Calculated properties

Calculations on an O atom (bonded to 2 Ga and 2 Zn; 3.27 Å from the defect) at an O vacancy holding one H (charge -1; as H on metal; the missing O was bonded to 1 Ga and 2 Zn; nearest metals Ga at 1.5 Å, Zn at 1.5 Å, Zn at 1.9 Å, Zn at 3.1 Å and Zn at 3.2 Å) in amorphous Ga-Zn oxide (Ga:Zn = 1:5) with HSE06 on r2SCAN geometries (remark: such values missed their lab check; a learned potential made the glass; it may ionize in a larger cell; metals trap two of the electrons, and in HSE06 such forms are almost never as stable as charge +1; the sign means little, as η is near 1) yield a quadrupole coupling C_Q of ¹⁷O of 1.45 MHz.

With LAK on r2SCAN geometries, we obtain for an O atom (bonded to 3 In and 1 Ga at 1.90 to 2.25 Å) in amorphous 2:3:1 indium-gallium-zinc oxide (defect-free, melt-quenched sample 8) (remark: such values missed their lab check; a learned potential made the glass) a quadrupole coupling C_Q of ¹⁷O of 2.44 MHz.

Calculations on an O atom (bonded to 3 Ga at 1.82 to 1.95 Å) in amorphous Ga-Zn-O with Ga:Zn = 5:1 (defect-free, melt-quenched sample 4) with r2SCAN with semicore states (remark: such values missed their lab check; a learned potential made the glass) yield a quadrupole coupling C_Q of ¹⁷O of 4.84 MHz.

Calculations on an O atom (bonded to 1 In, 2 Ga and 1 Zn; 3.74 Å from the defect) at an O vacancy holding one H (charge -1; as H on metal; the missing O was bonded to 1 In, 1 Ga and 2 Zn; nearest metals In at 1.6 Å, Ga at 1.6 Å, Zn at 2.5 Å, Ga at 2.9 Å and Zn at 2.9 Å) in amorphous 1:1:2 indium-gallium-zinc oxide with LAK on r2SCAN geometries (remark: such values missed their lab check; a learned potential made the glass; metals trap two of the electrons, and in HSE06 such forms are almost never as stable as charge +1) yield a quadrupole coupling C_Q of ¹⁷O of 2.23 MHz.

Calculations on an O atom (bonded to 1 In, 1 Ga and 1 Zn; to 2 In and 2 Zn without the defect; 2.69 Å from the defect) at an O vacancy (charge +2; the missing O was bonded to 1 Ga and 2 Zn; nearest metals Zn at 2.0 Å, Ga at 2.4 Å, Zn at 2.7 Å, Zn at 2.8 Å and Ga at 3.3 Å) in amorphous In-Ga-Zn oxide (In:Ga:Zn = 2:1:3) with HSE06 on r2SCAN geometries (remark: such values missed their lab check; a learned potential made the glass; includes a lasting rearrangement of the glass) yield a quadrupole coupling C_Q of ¹⁷O of 4.50 MHz.

Calculations on an O atom (bonded to 4 In; 2.87 Å from the defect) at interstitial H (charge +1; as a hydroxyl; nearest metals In at 2.6 Å, In at 2.6 Å, In at 2.6 Å, In at 2.8 Å and In at 3.2 Å) in amorphous In-Ga-O with In:Ga = 3:1 with LAK on r2SCAN geometries (remark: such values missed their lab check; a learned potential made the glass; includes a lasting rearrangement of the glass) yield a quadrupole coupling C_Q of ¹⁷O of -2.67 MHz.

With r2SCAN, we obtain for an O atom (bonded to 2 In and 1 Ga; 2.74 Å from the defect) at an O vacancy holding one H (charge -1; as H on metal; the missing O was bonded to 2 In, 1 Ga and 1 Zn; nearest metals Zn at 2.0 Å, In at 2.2 Å, In at 2.3 Å, Ga at 2.5 Å and Ga at 3.3 Å) in amorphous 4:1:1 indium-gallium-zinc oxide (remark: such values missed their lab check; a learned potential made the glass; it may ionize in a larger cell; metals trap two of the electrons, and in HSE06 such forms are almost never as stable as charge +1) a quadrupole coupling C_Q of ¹⁷O of 4.78 MHz and a field-gradient asymmetry η of 0.26.

Calculations on an O atom (bonded to 1 In, 1 Ga and 2 Zn; 3.66 Å from the defect) at interstitial H (charge +1; as a hydroxyl; nearest metals In at 2.6 Å, In at 2.6 Å, In at 2.6 Å, Zn at 2.7 Å and Zn at 3.0 Å) in a-InGaZnO₄ model prepared by cooling at 3 K/ps with r2SCAN (remark: such values missed their lab check; a learned potential made the glass) yield a quadrupole coupling C_Q of ¹⁷O of 2.96 MHz and a field-gradient asymmetry η of 0.40.